Calculated properties

At the HSE06 on r2SCAN geometries level, an In atom (bonded to 6 O; 3.80 Å from the defect) at an O vacancy holding one H (charge +1; as H on metal; the missing O was bonded to 2 In and 1 Zn; nearest metals In at 2.0 Å, Zn at 2.1 Å, In at 2.1 Å, Ga at 3.5 Å and In at 3.5 Å) in amorphous oxide with a metal composition of In:Ga:Zn = 4:2:3 (remark: such values missed their lab check, which had only other elements; a learned potential made the glass) shows a ¹¹⁵In quadrupolar coupling constant C_Q of -113 MHz.

At the LAK on r2SCAN geometries level, an In atom (bonded to 6 O; 3.19 Å from the defect) at interstitial H (charge +1; as a hydroxyl; nearest metals In at 2.6 Å, In at 2.7 Å, In at 2.8 Å, Ga at 2.8 Å and Zn at 2.9 Å) in a-InGaZnO4 (cooling rate 270 K/ps) (remark: such values missed their lab check, which had only other elements; a learned potential made the glass; includes a lasting rearrangement of the glass) shows a ¹¹⁵In quadrupolar coupling constant C_Q of 166 MHz.

At the HSE06 on r2SCAN geometries level, an In atom (bonded to 6 O; to 5 O without the defect; 2.73 Å from the defect) at interstitial H (charge +1; as a hydroxyl; nearest metals Zn at 2.4 Å, In at 2.7 Å, Ga at 2.8 Å, In at 2.8 Å and Zn at 3.0 Å) in amorphous oxide with a metal composition of In:Ga:Zn = 5:1:3 (remark: such values missed their lab check, which had only other elements; a learned potential made the glass) shows a ¹¹⁵In quadrupolar coupling constant C_Q of -220 MHz.

According to LAK on r2SCAN geometries, an In atom (bonded to 6 O; 2.67 Å from the defect) at interstitial H (charge +1; as a hydroxyl; nearest metals Zn at 2.5 Å, In at 2.7 Å, In at 2.7 Å, In at 2.7 Å and Zn at 2.9 Å) in amorphous oxide with a metal composition of In:Ga:Zn = 2:1:3 (remark: such values missed their lab check, which had only other elements; a learned potential made the glass; includes a lasting rearrangement of the glass) has a ¹¹⁵In quadrupolar coupling constant C_Q of -377 MHz.

At the LAK on r2SCAN geometries level, an In atom (bonded to 5 O; to 6 O without the defect; 3.18 Å from the defect) at interstitial H (charge -1; as H on metal; nearest metals Ga at 1.7 Å, Zn at 1.7 Å, In at 3.0 Å, Ga at 3.0 Å and In at 3.2 Å) in amorphous In-Ga-Zn oxide (In:Ga:Zn = 2:2:1) (remark: such values missed their lab check, which had only other elements; a learned potential made the glass; usually not the lowest form at this charge; includes a lasting rearrangement of the glass) shows a ¹¹⁵In quadrupolar coupling constant C_Q of -195 MHz.

According to LAK on r2SCAN geometries, an In atom (bonded to 5 O; 3.82 Å from the defect) at an O vacancy holding one H (charge +1; as H on metal; the missing O was bonded to 3 In; nearest metals In at 2.0 Å, In at 2.0 Å, In at 2.2 Å, Ga at 3.5 Å and Zn at 3.7 Å) in amorphous oxide with a metal composition of In:Ga:Zn = 3:1:2 (remark: such values missed their lab check, which had only other elements; a learned potential made the glass) has a ¹¹⁵In quadrupolar coupling constant C_Q of 256 MHz.

At the HSE06 on r2SCAN geometries level, an In atom (bonded to 6 O; 3.87 Å from the defect) at an O vacancy holding two H (charge 0; as two H on metals; the missing O was bonded to 2 Ga and 1 Zn; nearest metals Ga at 1.9 Å, Zn at 1.9 Å, Ga at 2.2 Å, Ga at 2.8 Å and In at 3.6 Å) in amorphous oxide with a metal composition of In:Ga:Zn = 2:1:1 (remark: such values missed their lab check, which had only other elements; a learned potential made the glass; includes a lasting rearrangement of the glass; the sign means little, as η is near 1) shows a ¹¹⁵In quadrupolar coupling constant C_Q of 144 MHz.

At the DFT (r2SCAN) level, an In atom (bonded to 5 O; to 4 O without the defect; 3.46 Å from the defect) at interstitial H (charge +1; as a hydroxyl; nearest metals In at 2.7 Å, In at 2.8 Å, In at 3.1 Å, In at 3.2 Å and In at 3.2 Å) in In2O3 with an amorphous structure (remark: such values missed their lab check, which had only other elements; a learned potential made the glass; includes a lasting rearrangement of the glass; the sign means little, as η is near 1) shows a ¹¹⁵In quadrupolar coupling constant C_Q of -259 MHz and a quadrupolar asymmetry of 0.93.

At the LAK on r2SCAN geometries level, an In atom (bonded to 5 O; to 6 O without the defect; 3.31 Å from the defect) at interstitial H (charge +1; as a hydroxyl; nearest metals In at 2.6 Å, Zn at 2.6 Å, In at 2.7 Å, In at 2.9 Å and In at 3.0 Å) in amorphous In-Zn oxide (In:Zn = 1:1) (remark: such values missed their lab check, which had only other elements; a learned potential made the glass; includes a lasting rearrangement of the glass) shows a ¹¹⁵In quadrupolar coupling constant C_Q of -149 MHz.

According to HSE06 on r2SCAN geometries, an In atom (bonded to 6 O; 2.49 Å from the defect) at interstitial H (charge -1; as a hydroxyl; nearest metals Zn at 2.1 Å, In at 2.5 Å, In at 2.5 Å, In at 2.6 Å and In at 3.2 Å) in non-crystalline In-Zn oxide of metal composition In:Zn = 5:1 (remark: such values missed their lab check, which had only other elements; a learned potential made the glass; it may ionize in a larger cell; metals trap two of the electrons, and in HSE06 such forms are almost never as stable as charge +1) has a ¹¹⁵In quadrupolar coupling constant C_Q of 126 MHz.

According to HSE06 on r2SCAN geometries, an In atom (bonded to 5 O; to 6 O without the defect; 3.72 Å from the defect) at interstitial H (charge -1; as H on metal; nearest metals Ga at 1.6 Å, Ga at 2.9 Å, Ga at 3.1 Å, In at 3.2 Å and In at 3.2 Å) in amorphous In-Ga-Zn oxide (In:Ga:Zn = 1:4:1) (remark: such values missed their lab check, which had only other elements; a learned potential made the glass; usually not the lowest form at this charge; includes a lasting rearrangement of the glass) has a ¹¹⁵In quadrupolar coupling constant C_Q of 334 MHz.

According to HSE06 on r2SCAN geometries, an In atom (bonded to 6 O; 3.94 Å from the defect) at an O vacancy (charge +2; the missing O was bonded to 4 In; nearest metals In at 2.0 Å, In at 2.1 Å, In at 2.3 Å, In at 2.6 Å and In at 3.4 Å) in non-crystalline In-Zn oxide of metal composition In:Zn = 2:1 (remark: such values missed their lab check, which had only other elements; a learned potential made the glass) has a ¹¹⁵In quadrupolar coupling constant C_Q of 84 MHz.

At the LAK on r2SCAN geometries level, an In atom (bonded to 6 O; to 5 O without the defect; 2.71 Å from the defect) at interstitial H (charge +1; as a hydroxyl; nearest metals Zn at 2.4 Å, Zn at 2.5 Å, In at 2.6 Å, Ga at 2.6 Å and In at 2.7 Å) in amorphous oxide with a metal composition of In:Ga:Zn = 1:3:2 (remark: such values missed their lab check, which had only other elements; a learned potential made the glass) shows a ¹¹⁵In quadrupolar coupling constant C_Q of -304 MHz.

At the LAK on r2SCAN geometries level, an In atom (neighbours O at 2.13, 2.16, 2.20, 2.26 and 2.57 Å; H at 1.79 Å; nearest metal Ga at 3.01 Å; 1.79 Å from the defect) at interstitial H (charge -1; as H on metal; nearest metals In at 1.8 Å, Ga at 1.8 Å, In at 3.1 Å, Ga at 3.1 Å and In at 3.4 Å) in amorphous oxide with a metal composition of In:Ga:Zn = 3:1:1 (remark: such values missed their lab check, which had only other elements; a learned potential made the glass; usually not the lowest form at this charge) shows a ¹¹⁵In quadrupolar coupling constant C_Q of -305 MHz and a quadrupolar asymmetry of 0.23.

At the DFT (r2SCAN) level, an In atom (bonded to 6 O; 3.69 Å from the defect) at an O vacancy holding one H (charge +1; as H on metal; the missing O was bonded to 3 In and 1 Ga; nearest metals In at 1.9 Å, In at 2.2 Å, In at 2.6 Å, Ga at 2.7 Å and In at 3.8 Å) in amorphous oxide with a metal composition of In:Ga:Zn = 3:2:1 (remark: such values missed their lab check, which had only other elements; a learned potential made the glass) shows a ¹¹⁵In quadrupolar coupling constant C_Q of 140 MHz and a quadrupolar asymmetry of 0.45.

At the DFT (r2SCAN) level, an In atom (bonded to 5 O at 2.07 to 2.23 Å) in amorphous In-Ga-Zn oxide (In:Ga:Zn = 5:1:6) (defect-free, quenched sample 1) (remark: such values missed their lab check, which had only other elements; a learned potential made the glass; the sign means little, as η is near 1) shows a ¹¹⁵In quadrupolar coupling constant C_Q of 211 MHz and a quadrupolar asymmetry of 0.98.